r2SCAN with spin–orbit coupling gives GaO24P6Sb3 in R3 a valence spin splitting of 6 meV and a conduction spin splitting of 0.00 meV.